Simulation summary

Calculations on Be incorporated on the Ba sublattice (BeBa) in rhombohedral BTO with DD-RSH-CAM yield a lowest stable charge of 0.00 e.

With r²SCAN on HSE06 geometries, we obtain for Hg incorporated on the Ga sublattice (HgGa) in monoclinic gallium(III) oxide (charge 0, spin 1/2, on the Ga site with 6 O at a mean 2.00 Å, about C1 symmetry, nucleus: Hg with 6 O at 2.10 to 2.40 Å, part of the defect and with the most spin) a net spin on the atom (in its Voronoi cell) of 0.253 electrons.

Calculations on a Hf atom (bonded to 4 Cl, and to 2 Ge of the surface) of intact adsorbed HfCl4 on bare Si0.5Ge0.5(100) slab with surface dimers buckled in a p(2 × 2) pattern (at a coverage of 0.82/nm²) with r²SCAN ΔSCF on r²SCAN+rVV10 geometries (remark: its lab check passed, but had no case like this; one random arrangement of the alloy; its calibration, in a metal, may not carry over; less sure, as electrons probably drifted into a level that the hole pulls down; less sure for a transition metal in a compound) yield a core-level Hf 4f7/2 binding energy (from the vacuum level of the adsorbate-free surface, calibrated to one measured line) of 22.11 eV.

Calculations on a C vacancy near the interface of SiO2 on the polar faces of 4H-SiC (model 3) (3.2 Å into the 4H-SiC from interface 2, the C face, (000-1), of 4H-SiC against SiO2, at a site bonded to 4 Si) with TASK (remark: one site in one model; a nearby site is lower; a lower state of another sort isn't counted; includes a wider rearrangement of the stack; involves a charge that breaks a bond of the interface's own; the same calculation in HSE06 missed its lab check) yield an effective correlation energy U (charge +1) of -0.37 eV.

Calculations on an O atom (bonded to Ru, and to 2 In of the surface) of intact adsorbed RuO4 on clean In0.5Ga0.5As(110) slab (at a coverage of 0.69/nm²) with r²SCAN ΔSCF on r²SCAN+rVV10 geometries (remark: not checked against measurements; the alloy is an ordered stand-in; a bond of the surface opens; less sure, as electrons probably drifted into a level that the hole pulls down) yield a core-level O 1s binding-energy shift (relative to O bonded to Ru in gaseous RuO4) of -4.58 eV and a final-state (screening) part of the O 1s shift (relative to O bonded to Ru in gaseous RuO4) of -2.40 eV.

With PBEsol on rescaled r²SCAN geometries, we obtain for a freestanding 3.11-nm-thick (10-10)-oriented thin film of Re (rhenium) [P63/mmc, #194] (26 atomic layers thick, both Re surface layers 0.80 Å above the subsurface layer as cut, current in the [0001] direction at 300 K) (remark: not checked against measurements) a ballistic conductance per width of 43.7 G₀/nm, a ballistic conductance per cross-sectional area of 1.09 ×10¹⁵ S/m², a ratio to the bulk's ballistic conductance per area of 0.713 and a ratio to the bulk's conductivity (at the same constant relaxation time) of 0.517.

Calculations on Hf(NEtMe)4 adsorbed on hydroxylated bixbyite In2O3(111), with 3.4 bridging OH per nm² (coverage 0.56 per nm², intact) with rev-vdW-DF2//r²SCAN+rVV10 (remark: not checked against measurements; at best metastable, as a reacted form is lower in r2SCAN+rVV10; a bond of the surface opens) yield an adsorption energy (negative if bound) of -1.40 eV.

Calculations on a C atom (bonded to 2 H and 2 C; one of 2 alike) of intact adsorbed BuSH on unpassivated germanium (100) in the p(2×2) tilted-dimer structure (at a coverage of 0.78/nm²) with HSE06 ΔSCF on r²SCAN+rVV10 geometries (remark: its lab check passed, but had no case like this) yield a core-level C 1s binding energy (from the vacuum level of the adsorbate-free surface, calibrated to one measured line) of 289.98 eV.

Calculations on Ga on Si's site at the threading edge (a-type) dislocation in SiC [P63mc] (4H polytype, Burgers vector 1/3⟨11-20⟩, line along [0001], glide plane (1-100), lowest core structure found, one defect per 10.1 Å of line) with DFT-r2SCAN yield a distance from Ga to its nearest atom (in the bulk, charge -1) of 2.00 Å and a Löwdin charge of Ga (in the bulk, charge -1) of 0.53 e.

Calculations on Cl on the Si site at the tetragonal MoSi2(110)/N-terminated wurtzite AlN(000-1) coincidence interface (one impurity atom per 0.71 nm², near-coincidence match of 4:9 surface cells, in-plane rotation 0.1°, misfit accommodated by straining AlN -2.8% and -3.1%) with DFT-r2SCAN (remark: not checked against measurements; an idealized interface, with no sites tried inside the AlN) yield a segregation energy from a substitutional site in bulk MoSi2 (negative if bound) (most stable site) of -2.91 eV.

Calculations on As on a Si site at the Si-terminated NiSi2(111)/O-terminated α-quartz SiO2(0001) coincidence interface (minimum-energy site, areal solute density 1/0.88 nm⁻², commensurate 7:4 surface cells, θ = 19.1°, ε(SiO2) = 2.4%, 2.4%) with DFT-r2SCAN (remark: an idealized interface, with no sites tried inside the SiO2; the partner has distorted) yield a shortest As-Ni distance from the solute of 2.36 Å, a shortest As-Si distance from the solute of 2.79 Å, a Bader charge of the As solute of -0.10 e and a Voronoi volume of the As solute of 23.1 Å³.

Calculations on Mg incorporated on the Zr sublattice paired with N incorporated on the O sublattice (MgZr–NO) in baddeleyite (zirconium dioxide) (charge +2, spin 1/2, on the O site with 3 Zr at a mean 2.09 Å, about C1 symmetry, nucleus: N with 2 O at 1.31 to 1.36 Å, 1 Mg at 2.03 Å and 1 Zr at 2.63 Å, part of the defect and with the most spin) with DFT-HSE06 yield an isotropic ¹⁴N hyperfine coupling a of 28.6 MHz, an axial ¹⁴N hyperfine coupling b (A∥ = a + 2b) of 34.1 MHz, a quadrupole coupling eQVzz/h of ¹⁴N of 4.80 MHz, a field-gradient asymmetry η of 0.26, a net spin on the atom (in its Voronoi cell) of 0.555 electrons and a net s spin on the atom (in its PAW sphere) of 0.017 electrons.